DFT results

- copper (Fm$\bar{3}$m, No. 225), pair of substitutional silver (replacing copper) and interstitial hydrogen atoms, 4.00 Å pair in a 108-site cell, 1 host atom common to both first shells, H–Cu coordination number 6: r²SCAN shortest H-Cu distance 1.80 Å